Compound; System; Theory; Remark; Result
a-InGaZnO₄; "Zn atom (bonded to 3 O and 1 H; to 4 O without the defect; 1.85 Å from the defect) at an O vacancy holding one H (charge +1; as H on metal; the missing O was bonded to 2 Ga and 1 Zn; nearest metals Ga at 1.8 Å, Zn at 2.0 Å, Ga at 2.8 Å, Zn at 3.2 Å and In at 3.3 Å)"; r2SCAN meta-GGA; "such values missed their lab check; a learned potential made the glass"; "quadrupole coupling C_Q of ⁶⁷Zn -31.0 MHz; field-gradient asymmetry η 0.89"
amorphous ternary oxide containing indium and zinc in a mole ratio of 1 to 2; Zn atom (bonded to 4 O at 1.95 to 2.26 Å), pristine, quenched model 2; LAK on r2SCAN geometries; "such values missed their lab check; a learned potential made the glass"; quadrupole coupling C_Q of ⁶⁷Zn 31.4 MHz